{"compound": "amorphous SiBCN with 8 at.% H (Si28B24N54C8H10 model)", "system": "one triplet O2 molecule, at one cell's bottleneck, in a ring of 5 Si, 4 B, 1 C and 8 N atoms, centred 1.67 Å from the nearest atom of the undisturbed glass, closest contact O to H 1.85 Å, at the transition state", "method": "r²SCAN+rVV10", "remark": "the glass is a bond-switching model; the search can miss sites where the gas takes an electron or reacts; for the intact gas, which may also react with the glass; another electronic state may be lower", "harmonic wavenumber ν̃ of the highest-frequency guest mode in a rigid glass matrix [cm⁻¹]": 1430, "harmonic wavenumber ν̃ of the 2nd highest guest mode in a rigid glass matrix [cm⁻¹]": 250, "harmonic vibrational frequency of the guest's 3rd highest mode with the glass atoms frozen [cm⁻¹]": 200, "4th highest harmonic frequency of the guest (host atoms fixed) [cm⁻¹]": 120, "5th highest harmonic frequency of the guest (host atoms fixed) [cm⁻¹]": 80}
{"compound": "Si dangling-bond defect of the Si_2O≡Si type near the interface of Al2O3 on Si(001)", "system": "0.6 Å into the Si from interface 2, the lower (001) face of Si against Al2O3, total charge +1, reaction: Si-H + H on an anion → bare Si + H2", "method": "HISS + transition-state theory with a kT/h prefactor", "remark": "one path at one site in one model; the reactants have a lower arrangement; the same calculation in HSE06 missed its lab check", "log10 k_f (k_f in s⁻¹, ZPE-corrected) at 125 °C": 8.0, "log10 k_f (k_f in s⁻¹, ZPE-corrected) at 400 °C": 10.2}
{"compound": "isolated Ru atom on free-standing monolayer h-BN with a tetravacancy (one N and its 3 neighbours removed) whose 6 rim sites are occupied by O", "method": "HSE06+rVV10 on r²SCAN+rVV10 geometries", "remark": "not checked against measurements; the top is a crossing of two electronic states; assumes that the spin changes freely", "trans-sheet penetration energy barrier measured from the as-landed position [eV]": 0.79}
{"compound": "the gas-phase dissociative electron attachment e⁻ + MoPhF5 → MoF5 + Ph⁻", "method": "PBE0-D3(BJ)//ωB97X-D3(BJ)", "remark": "not checked against measurements", "thermochemical threshold E_th(0 K) [eV]": 0.48}
{"compound": "Ge (Fd-3m) with Ga on 3.12% of the Ge sites (1.4×10²¹ cm⁻³)", "system": "periodic array of neutral dopants, at the undoped r2SCAN lattice, no spin-orbit coupling, conduction band edge taken at L", "method": "HSE06 on r²SCAN geometries", "remark": "not checked against measurements", "energy of the zone-centre electron valley measured from the conduction-band edge, without doping [eV]": -0.047, "Gamma-valley energy shift with respect to the CB edge due to doping [eV]": 0.025, "energy separation of the Δ valley at 0.81 ΓX from the conduction band edge in the undoped material [eV]": 0.323, "change with doping in the height above the conduction band edge of the valley lying 0.81 of the way from Γ to X [eV]": -0.029}
{"compound": "gaseous SiF2(OH)", "system": "name: difluoro(hydroxo)silicon", "method": "ωB97M-V//ωB97X-D3(BJ)", "proportion of Si 3s character in the vertically ionised molecular orbital [%]": 37, "proportion of Si 3p character in the vertically ionised molecular orbital [%]": 28, "proportion of F 2p character in the vertically ionised molecular orbital [%]": 14, "proportion of O 2p character in the vertically ionised molecular orbital [%]": 13, "ionized-orbital character not attributable to occupied free-atom shells (vertical ionization) [%]": 7, "rms radius of the orbital vacated by ionization without geometry relaxation [Å]": 1.5}
{"compound": "amorphous Ta2Si", "system": "melt-quenched", "method": "PBEsol", "remark": "a learned potential made the glass", "mass density [g/cc]": 13.2, "volume change from the I4/mcm crystal with as many atoms (uncertain by 0.5 points or more) [%]": 3.7}
{"compound": "cadmium monosulfide", "space_group": "P63mc", "system": "(10-10) IDB*, normal strain of −3% across the plane (negative = compressive), σ_⊥ held at the resulting value and its work included, one per 28 Å in a periodic cell", "method": "HSE06 on r²SCAN geometries", "remark": "not checked against measurements; a shift away from the gap comes only from the repetition", "computed decrease in band gap [eV]": -0.022, "valence band maximum relative to that of the perfect crystal [eV]": 0.000, "ΔE_c relative to the perfect crystal (positive = higher in energy) [eV]": 0.022}
{"compound": "reaction Mo(N(CH3)2)* → Mo* + N(CH3)2* on Mo/N-terminated β-Mo2N(001)", "method": "harmonic transition-state theory on r²SCAN+rVV10//rev-vdW-DF2", "remark": "the same calculation in rev-vdW-DF2 missed its lab check on barriers", "decadic logarithm of the forward rate coefficient in s⁻¹ at 200 °C": 5.1, "decadic logarithm of the forward rate coefficient in s⁻¹ at 300 °C": 6.4, "decadic logarithm of the forward rate coefficient in s⁻¹ at 400 °C": 7.4, "log10 of the reverse reaction rate per site in s⁻¹ at unit coverages and 300 °C": 11.5}
{"compound": "t-zirconium(IV) oxide", "system": "platinum dopant on a zirconium site (Pt_Zr)", "method": "r2SCAN", "remark": "the spin is unsure", "N_unpaired (q = -4)": 0.0, "m_loc(Pt), q = +5, PAW-sphere projection [μ_B]": 0.68, "m_loc(Pt), q = +4, PAW-sphere projection [μ_B]": 0.65, "m_loc(Pt), q = +3, PAW-sphere projection [μ_B]": 0.39, "m_loc(Pt), q = +1, PAW-sphere projection [μ_B]": 0.47}
{"compound": "Hf0.5Zr0.5O2:(Ba,Ta) in the polar Pca2₁ phase, on 6.25% and 12.5% of cation sites respectively", "system": "fully relaxed, single Hf13Zr13Ta4Ba2O64 SQS", "method": "r²SCAN+rVV10", "Bader charge of Ta (average) [e]": 3.03, "Bader charge of Hf (average) [e]": 2.72, "Bader charge of Zr (average) [e]": 2.68, "Bader charge of Ba (average) [e]": 1.53, "Bader charge of O (average) [e]": -1.34}
{"compound": "hafnium(IV) oxide", "space_group": "Pca21", "system": "interstitial palladium (Pd_i)", "method": "r2SCAN", "shortest Pd–O separation, defect charge +4 [Å]": 1.95, "shortest Pd–O separation, defect charge +2 [Å]": 1.95, "shortest Pd–O separation, defect charge +1 [Å]": 2.04, "shortest Pd–O separation, defect charge 0 [Å]": 2.16, "shortest Pd–O separation, defect charge -2 [Å]": 2.31, "shortest Pd–O separation, defect charge -3 [Å]": 2.33}